According to r²SCAN+D3(BJ)-ATM, Cu2SnSTe2 (Cmc21) has an enthalpy of formation of -0.22 eV per atom. According to r²SCAN, LaY₃C₈ (Immm, no. 71) has an enthalpy of formation of -0.41 eV per atom. According to PBEsol+D3, Rb₃SeF (Pm-3m, no. 221) has an enthalpy of formation of -1.93 eV per atom. At the r²SCAN level, Pt₃HgO₆ (Cmmm, no. 65) shows an enthalpy of formation of -0.63 eV per atom.